{"formula": "Ge₂Ni₂Sc", "sg": "I4/mmm", "case": "(100) surface plane, film 7.7 angstroms in thickness", "xc": "r2SCAN+rVV10", "WF [eV]": 4.5}
{"formula": "AlIn₂Sb₃", "sg": "Cm", "case": "(010) surface plane, film 11.5 angstroms in thickness", "xc": "v2-sregTM", "WF [eV]": 4.4}
{"formula": "AgW₆", "case": "(110)-oriented film, ~8 Å slab cut parallel to {521} of the cubic parent structure, with Re occupying the outermost W sites", "xc": "PBEsol", "WF [eV]": 4.4}
{"formula": "AlHfNTi₂", "sg": "Cmcm", "case": "(110) surface plane, film 8.9 angstroms in thickness", "xc": "SG4", "WF [eV]": 3.3}
{"formula": "AlGa₂Y₆", "sg": "P-62m", "case": "(10-10) surface plane, film 20.2 angstroms in thickness", "xc": "r²SCAN", "WF [eV]": 2.8}
{"formula": "MgPt₂Ta", "case": "(110)-oriented film, around 12 angstroms thick, outermost magnesium swapped out for indium", "xc": "HSE06", "WF [eV]": 4.7}
{"formula": "SiTiZr", "sg": "I4/mmm", "case": "(001) surface plane, film 14.7 angstroms in thickness", "xc": "r2SCAN+SOC", "WF [eV]": 3.2}
{"formula": "Co₂CuZr₂", "sg": "P4/mbm", "case": "(101) surface plane, film 12.2 angstroms in thickness", "xc": "optB88-vdW", "WF [eV]": 3.3}